DFT results

CaLa₃H₈ (calcium lanthanum hydride) in Pm3̄m, no. 221 was studied in r²SCAN, where its formation energy equals -0.7 eV per atom. Within r2SCAN+U, Ca₂YMn₃O₉ (calcium yttrium manganese oxide) in Pnma, no. 62 is found to have a bulk modulus of 187 GPa. SrMoF₆ (strontium molybdenum fluoride) in C2/m, no. 12 was studied in r2SCAN+U, where its formation energy equals -3.3 eV per atom. Within PBE0, AlAgSiO₄ in R3c, no. 161 is found to have a computed least direct gap of 4.98 eV, a computed band gap with spin-orbit coupling of 4.91 eV, a density of 2.95 g/cm³ and an energy above competing phases of 10 meV/atom. monoclinic TaBiBa₂O₆ (light: sun, lifetime: 1, gap: G0W0, bands: semilocal) was studied in AMSET (on r2SCAN's bands), where its mobility of electrons in the cell equals 63.7 cm²/(V s) and its mobility of holes in the cell equals 79.0 cm²/(V s). ScInTe₃ (scandium indium telluride) in R3m, no. 160 was studied in r2SCAN+rVV10, where its formation energy equals -0.9 eV per atom. Tl₂Ag₂ThSe₄ (thallium silver thorium selenide) in C2/m, no. 12 was studied in r²SCAN, where its volume equals 27 Å³ per atom. intermetallic CaAg₄Ga₂ in P4₂/mnm, no. 136 was studied in r²SCAN, where its net magnetic moment equals 0.0 μB per atom. Within r²SCAN, the intermetallic Hf₄NiGa(001) surface in P4/mcc, no. 124 is found to have a surface energy of 2.0 J/m². calcium selenate in Pnma, no. 62 was studied in diffusion Monte Carlo on cohesion (with LDA's fixed nodes, against r2SCAN), where its correction by diffusion Monte Carlo to the cohesive energy equals -0.09 eV per atom. Ca2CoRu3B4 in P-4m2 was studied in r²SCAN, where its volume equals 15 Å³ per atom. intermetallic Nd₃Ni₂Al₅ in P4/mbm, no. 127 was studied in r²SCAN (remark: 4f moments left out), where its net magnetic moment equals 0.0 μB per atom.